Crystal	Space group	System	Theory	Remark	Result
one Ti adatom on free-standing monolayer 1H-MoS2 with one Mo replaced by Nb	-	activated state for permeation through the membrane	r2SCAN+rVV10	-	distance from the sheet's mid-plane 0.51 Å; Bader charge of Ti 1.46 e; Hirshfeld moment of Ti 0.34 μB; net spin moment 1 μB; shortest Ti-S distance 2.19 Å; shortest Ti-Mo distance 2.41 Å
cubic Y2O3	Ia-3	S on O's site	G0W0 from r2SCAN + r2SCAN relaxation energies	the host's gap may be too narrow; the carriers probably lie mostly on the host's atoms; not converged with the cell's size; not checked against measurements	transition level above valence band (+2/0) 1.84 eV
BaPtSi3	I4mm	DFT-r2SCAN optimised crystal structure	r2SCAN meta-GGA	-	mean Fermi velocity 7.40 ×10⁵ m/s
InGaZnO4 (amorphous)	-	O atom (bonded to 2 In, 1 Ga and 1 Zn; 3.69 Å from the defect) at an O vacancy (charge 0; the missing O was bonded to 1 In and 3 Ga; nearest metals Ga at 1.8 Å, Ga at 2.3 Å, Ga at 2.3 Å, In at 2.4 Å and Ga at 3.6 Å)	HSE06 on r2SCAN geometries	such values missed their lab check; a learned potential made the glass; it may ionize in a larger cell	quadrupole coupling C_Q of ¹⁷O 2.83 MHz
the gas-phase ligand exchange Cu(Me-amd) + Si2H6 → CuH + CH3NC(CH3)N(CH3)SiH2SiH3	-	Me-amd: N,N'-dimethylacetamidinate	r2SCAN-D4//ωB97X-D3(BJ)	not checked against measurements; the saddle lies below the separated products	activation enthalpy at 298 K (from separated reactants, singlet path) -104.8 kJ/mol
3C-carborundum	-	Sb_Si defect, charge state +1, free-carrier scattering neglected	HSE06 (partly with r2SCAN force constants) + T-matrix and Boltzmann transport	the same calculation in r2SCAN missed its lab check on dopants that give free carriers; the defect's scattering is probably a little low; may not be converged in the phonon mesh; from a small supercell, whose images affect the defect strongly	lattice thermal conductivity at 300 K (1e17 defects/cm³) 536 W/(m K); lattice thermal conductivity at 300 K (1e18 defects/cm³) 504 W/(m K); lattice thermal conductivity at 300 K (1e19 defects/cm³) 396 W/(m K); lattice thermal conductivity at 300 K (1e20 defects/cm³) 212 W/(m K)
diamond cubic elemental silicon	Fd-3m	(C_Si–Cu_i) defect complex, spin state with total moment 1 μB for defect charge 0 and 0 μB for defect charge -1, metastable form of the defect at charge 0	r2SCAN meta-GGA	one charge is never the lowest (negative U); the pair isn't bound at some charges; this method missed its lab check	transition level above valence band (0/-1) 0.54 eV; transition level below conduction band (0/-1) 0.23 eV
hydrogen interstitial defect in amorphous In-Ga-Zn oxide of metal composition In:Ga:Zn = 2:3:1	-	site average, EF at the conduction-band edge, referenced to ½H2	r2SCAN meta-GGA	a learned potential made the glass; not checked against measurements	formation energy (charge +1) -0.85 eV; formation energy (charge -1, counting only the hydride at -1) 1.17 eV